With DFT (PBE), we obtain for AuCuSn2 in C2/m (under uniaxial strain of -3% in the [001] direction) a longest distance from Au to its first shell of neighbours of 2.870 Å and a mean transverse strain of 0.827 %.